[r²SCAN] intermetallic NbV2Mo6 [P-1, No. 2]: colour CIELAB (L*) = 82, colour CIELAB (a*) = -1, colour CIELAB (b*) = 3, colour CIELAB (C*) = 3
[r²SCAN] intermetallic Ba2PtAgZn [P21/m, No. 11]: colour CIELAB (L*) = 73, colour CIELAB (a*) = 1, colour CIELAB (b*) = 2, colour CIELAB (C*) = 3
[r²SCAN] intermetallic Hf6PtSn2 [P-62m, No. 189]: colour CIELAB (L*) = 77, colour CIELAB (a*) = 2, colour CIELAB (b*) = 4, colour CIELAB (C*) = 4
[r²SCAN] niobium zinc nitride Nb3Zn2N [P4132, No. 213]: colour CIELAB (L*) = 79, colour CIELAB (a*) = 2, colour CIELAB (b*) = 3, colour CIELAB (C*) = 4
[r²SCAN] intermetallic PdCu4Au [P21/m, No. 11]: colour CIELAB (L*) = 84, colour CIELAB (a*) = 1, colour CIELAB (b*) = 6, colour CIELAB (C*) = 6
[r²SCAN] strontium lanthanum silicide Sr2LaSi4 [Immm, No. 71]: colour CIELAB (L*) = 63, colour CIELAB (a*) = 5, colour CIELAB (b*) = -9, colour CIELAB (C*) = 10
[r²SCAN] scandium aluminum tin nitride Sc4AlSnN [Cmcm, No. 63]: colour CIELAB (L*) = 73, colour CIELAB (a*) = 0.00, colour CIELAB (b*) = 1, colour CIELAB (C*) = 1
[r²SCAN] intermetallic Ba2NiRhIn4 [Amm2, No. 38]: colour CIELAB (L*) = 73, colour CIELAB (a*) = 6, colour CIELAB (b*) = -1, colour CIELAB (C*) = 6
[r²SCAN] intermetallic Sc4Pt2Zn5 [P2/m, No. 10]: colour CIELAB (L*) = 78, colour CIELAB (a*) = 5, colour CIELAB (b*) = 7, colour CIELAB (C*) = 9
[r²SCAN] indium titanium selenide InTiSe2 [R3m, No. 160]: colour CIELAB (L*) = 65, colour CIELAB (a*) = 3, colour CIELAB (b*) = 1, colour CIELAB (C*) = 4
[r²SCAN] intermetallic Mg4Rh3Au [R-3m, No. 166]: colour CIELAB (L*) = 83, colour CIELAB (a*) = -2, colour CIELAB (b*) = 7, colour CIELAB (C*) = 8
[r²SCAN] La2Ni4SbP3 [P-4m2, No. 115]: colour CIELAB (L*) = 74, colour CIELAB (a*) = -2, colour CIELAB (b*) = 2, colour CIELAB (C*) = 3